formula; space group; theory; result
Pt8In2P; P4/mmm; DFT-r2SCAN; "D_calc 17.28 g/cm³; signed distance to the hull of all other phases (positive above) 0 meV atom⁻¹; E_coh per atom 5.36 eV per atom; density of states at the Fermi level 0.46 per eV per atom"
AlSbF6; R-3; DFT-r2SCAN; "D_calc 4.03 g/cm³; signed distance to the hull of all other phases (positive above) 107 meV atom⁻¹; E_coh per atom 4.49 eV per atom"
P2PoRa2S5; P-1; r2SCAN+rVV10; "D_calc 5.16 g/cm³; signed distance to the hull of all other phases (positive above) 48 meV atom⁻¹; E_coh per atom 4.04 eV per atom"
MoOsTaV; F-43m; DFT-r2SCAN; "D_calc 14.25 g/cm³; signed distance to the hull of all other phases (positive above) 49 meV atom⁻¹; E_coh per atom 6.96 eV per atom; density of states at the Fermi level 0.269 per eV per atom"